First-principles data

Calculations on InS₃Tl₃ (P2₁/m, No. 11) with r2SCAN+rVV10 yield a 6s orbital population per Tl atom (occupied states) of 1.8, a centre of gravity of the occupied Tl 6s states with respect to the top of the valence band of -4.43 eV, a 6p orbital population per Tl atom (occupied states) of 1.1, a 5s orbital population per In atom (occupied states) of 0.9, a centre of gravity of the occupied In 5s states with respect to the top of the valence band of -5.92 eV and a 5p orbital population per In atom (occupied states) of 1.5.
Calculations on A15 PdV₃ (Pm-3n, No. 223) with r2SCAN yield a 3d orbital population per V atom (occupied states) of 3.9, an occupied V 3d band centre relative to E_F of -1.62 eV, a 4d orbital population per Pd atom (occupied states) of 9.1 and an occupied Pd 4d band centre relative to E_F of -4.45 eV.